DFT results

- Na3BrI2(010) surface in Immm, orthorhombic, thickness t = 9.4 Å: rSCAN E_vac − E_CBM 1.90 eV
- In3Ga2As2Sb3(11-20) surface in R3m, rhombohedral, thickness t = 8.8 Å: HISS E_vac − E_CBM 3.74 eV
- GeO2(100) surface in C2/m, monoclinic, thickness t = 13.7 Å: r²SCAN+rVV10 E_vac − E_CBM 5.74 eV
- Pb4SnS3Se2(010) surface in Cm, monoclinic, thickness t = 8.4 Å: GGA-PBEsol E_vac − E_CBM 3.49 eV
- Ba2AlSiP in P21/m, (010) surface, 13.0 Å film: r²SCAN E_vac − E_CBM 2.48 eV
- LiHoSe2 in R-3m, (11-20) surface, 4.0 Å film: HSE E_vac − E_CBM 2.54 eV
- Hg3SSe2(010) surface in Cc, monoclinic, thickness t = 6.4 Å: HSEsol E_vac − E_CBM 4.47 eV
- InP, slab model of the (110) surface, with a thickness of about 10 Å: rMS-RPBEl E_vac − E_CBM 3.91 eV
- GaAl4PAs4(010) surface in Imm2, orthorhombic, thickness t = 10.0 Å: TASK E_vac − E_CBM 4.00 eV
- AgCuGeSe3 in Cc, (010) surface, 18.1 Å film: HISS E_vac − E_CBM 4.72 eV
- Fr2NaInF6 in Fm-3m, (110) surface, 12.7 Å film: r²SCAN E_vac − E_CBM 2.25 eV
- Ga4AlAs4Sb in R3m, (11-20) surface, 6.1 Å film: LDA E_vac − E_CBM 4.90 eV
- GaBAs2(11-20) surface in P3m1, trigonal, thickness t = 3.7 Å: r²SCAN E_vac − E_CBM 4.14 eV
- MgLa2SnO6(11-20) surface in R-3, rhombohedral, thickness t = 5.7 Å: HSE E_vac − E_CBM 2.35 eV
- Cs2TiBr5I(100) surface in I4mm, tetragonal, thickness t = 15.3 Å: LDA E_vac − E_CBM 5.08 eV
- YAgSe2(100) surface in P-42_1m, tetragonal, thickness t = 13.2 Å: GGA-PBEsol E_vac − E_CBM 4.61 eV
- CsAc2F7(100) surface in Cmmm, orthorhombic, thickness t = 11.6 Å: HISS+SOC E_vac − E_CBM 1.22 eV
- Cs2PbCl2Br2(100) surface in I4/mmm, tetragonal, thickness t = 14.0 Å: LDA E_vac − E_CBM 2.78 eV
- HfPt2S6 in R-3, rhombohedral, two-dimensional (2D) nanosheet, 1L: r²SCAN+D3(BJ)-ATM E_vac − E_CBM 4.68 eV
- Mg2Zn2S3Te(010) surface in Cm, monoclinic, thickness t = 10.0 Å: r²SCAN+rVV10 E_vac − E_CBM 3.11 eV
- KZnSb(11-20) surface in P-6m2, hexagonal, thickness t = 6.7 Å: GGA-PBEsol E_vac − E_CBM 3.06 eV
- CdZn4Se2Te3 in Cm, (010) surface, 6.3 Å film: r²SCAN E_vac − E_CBM 3.50 eV
- cubic CeO2(111) surface, thickness t = 9.3 Å: HISS E_vac − E_CBM 3.58 eV; vs experiment: CeO2 (Fm-3m): electron affinity = 4 eV (from conduction band minimum versus vacuum)
- HgZnSeTe(100) surface in Pmn2_1, orthorhombic, thickness t = 6.4 Å: GGA-PBEsol E_vac − E_CBM 4.03 eV